r²SCAN gives Sn$_{2}$AgPtBa (space group P4/nmm) a barium 5p occupation number per atom of 6.0, a DOS-weighted average of E − E$_{F}$ over occupied Ba 5p states of -13.44 eV, a platinum 5d occupation number per atom of 9.1, a DOS-weighted average of E − E$_{F}$ over occupied Pt 5d states of -3.40 eV, a silver 4d occupation number per atom of 9.8 and a DOS-weighted average of E − E$_{F}$ over occupied Ag 4d states of -4.85 eV. r²SCAN predicts that Ga$_{3}$RuMg$_{2}$ (space group Cmcm) has a ruthenium 4d occupation number per atom of 7.7, a DOS-weighted average of E − E$_{F}$ over occupied Ru 4d states of -2.50 eV, a gallium 4s occupation number per atom of 1.1, a DOS-weighted average of E − E$_{F}$ over occupied Ga 4s states of -7.19 eV, a gallium 4p occupation number per atom of 2.6 and a DOS-weighted average of E − E$_{F}$ over occupied Ga 4p states of -4.00 eV. r²SCAN predicts that Ga$_{3}$Ir$_{4}$MgY$_{2}$ (space group P$\bar{4}$m2) has a gallium 4p occupation number per atom of 2.4 and a DOS-weighted average of E − E$_{F}$ over occupied Ga 4p states of -3.47 eV. r2SCAN+rVV10 predicts that C$_{8}$H$_{30}$N$_{4}$O$_{24}$Sc$_{2}$ (space group P$\bar{1}$) has a carbon 2p occupation number per atom of 2.8, a band center ε_2p − E$_{VBM}$ of occupied C states of -4.95 eV, an oxygen 2p occupation number per atom of 4.7 and a band center ε_2p − E$_{VBM}$ of occupied O states of -3.37 eV. r²SCAN predicts that Cr$_{3}$Mo$_{3}$Si$_{2}$ (space group R32) has a molybdenum 4d occupation number per atom of 5.4, a DOS-weighted average of E − E$_{F}$ over occupied Mo 4d states of -3.14 eV, a chromium 3d occupation number per atom of 5.2, a DOS-weighted average of E − E$_{F}$ over occupied Cr 3d states of -2.38 eV, a silicon 3p occupation number per atom of 2.9 and a DOS-weighted average of E − E$_{F}$ over occupied Si 3p states of -4.41 eV. r²SCAN predicts that Mg8CuAu2 (space group Immm) has a copper 3d occupation number per atom of 9.9, a DOS-weighted average of E − E$_{F}$ over occupied Cu 3d states of -3.08 eV, a gold 5d occupation number per atom of 9.8 and a DOS-weighted average of E − E$_{F}$ over occupied Au 5d states of -5.31 eV. r²SCAN predicts that Ir$_{2}$RuTi$_{3}$ (space group P4/mmm) has a titanium 3d occupation number per atom of 2.8, a DOS-weighted average of E − E$_{F}$ over occupied Ti 3d states of -2.99 eV, a ruthenium 4d occupation number per atom of 7.4, a DOS-weighted average of E − E$_{F}$ over occupied Ru 4d states of -3.26 eV, an iridium 5d occupation number per atom of 8.0 and a DOS-weighted average of E − E$_{F}$ over occupied Ir 5d states of -3.78 eV. r2SCAN+U gives AmCrBa$_{2}$O$_{6}$ (space group Fm$\bar{3}$m) an americium 5f occupation number per atom of 5.8, a band center ε_5f − E$_{VBM}$ of occupied Am states of -1.73 eV, an oxygen 2p occupation number per atom of 4.9 and a band center ε_2p − E$_{VBM}$ of occupied O states of -2.66 eV. r²SCAN predicts that RuNi$_{2}$ScB (space group P4/mmm) has a boron 2p occupation number per atom of 2.7 and a DOS-weighted average of E − E$_{F}$ over occupied B 2p states of -4.68 eV. r²SCAN gives Ru2MnGe (space group Fm-3m) a ruthenium 4d occupation number per atom of 7.5, a DOS-weighted average of E − E$_{F}$ over occupied Ru 4d states of -2.81 eV, a manganese 3d occupation number per atom of 5.6, a DOS-weighted average of E − E$_{F}$ over occupied Mn 3d states of -2.95 eV, a germanium 4s occupation number per atom of 1.3 and a DOS-weighted average of E − E$_{F}$ over occupied Ge 4s states of -10.03 eV. r2SCAN+rVV10 predicts that Bi$_{2}$GaLa$_{7}$N$_{2}$ (space group I4/mmm) has a lanthanum 5d occupation number per atom of 1.9, a DOS-weighted average of E − E$_{F}$ over occupied La 5d states of -2.08 eV, a lanthanum 4f occupation number per atom of 0.2, a DOS-weighted average of E − E$_{F}$ over occupied La 4f states of -2.03 eV, a gallium 4s occupation number per atom of 1.2 and a DOS-weighted average of E − E$_{F}$ over occupied Ga 4s states of -5.80 eV. r2SCAN+U predicts that UBrF2 (space group Cmcm) has a fluorine 2p occupation number per atom of 5.5 and a band center ε_2p − E$_{VBM}$ of occupied F states of -6.62 eV.